Calculations on CdIn₄P₄S (R3m, rhombohedral) (+2% biaxial strain in (0001), no Poisson relaxation) with PBEsol+D3 yield a computed minimum direct energy gap of 0.387 eV. Calculations on C₉H₉ClO₃ (P2₁, monoclinic) (under an applied pressure of 2 GPa) with RS-DDH yield a computed minimum direct energy gap of 5.666 eV. Calculations on C₁₆H₂₄Cl₂N₂O₄ (P-1, triclinic) ((001) in-plane biaxial strain of +1%) with r²SCAN+D3(BJ) yield a computed minimum direct energy gap of 1.842 eV. With GW (G0W0 from r²SCAN), we obtain for Mo₃Se₄Te₂ (P3m1, trigonal) (under an applied pressure of 4 GPa) a computed minimum direct energy gap of 1.319 eV. With DFT-r2SCAN, we obtain for zinc tin telluride (Zn₂SnTe₄) (I-42m, tetragonal) a computed minimum direct energy gap of 1.014 eV. With PBE0, we obtain for C16H10ZnN4O2 (P-1) (at 4 GPa) a computed minimum direct energy gap of 3.957 eV. With CAM-B3LYP, we obtain for CO₂ (P4₂/mnm, tetragonal) (under an applied pressure of 1 GPa) a computed minimum direct energy gap of 12.03 eV. Calculations on Si₃H₁₂AlN (R3m, rhombohedral) with DFT-HSE06 yield a computed minimum direct energy gap of 5.561 eV.